Simulation summary

formula & symmetry & system & theory & remark & d$_{NN}$(W–O) at q = -3 [angstrom] & distance of the W atom from the lattice site, charge -3 [angstrom] & d$_{NN}$(W–O) at q = -4 [angstrom] & distance of the W atom from the lattice site, charge -4 [angstrom] \\
\hline
HfZrO4 & P-1 & W on Zr's site, an ordered alloy & DD-RSH-CAM & this charge state isn't settled & 2.05 & 0.65 & 2.09 & 0.67 \\